Computed values

## Ir(111) on top of baddeleyite-type ZrO2(001)
r2SCAN+rVV10 with HSE06 band edges results
n-type SBH: 1.82 eV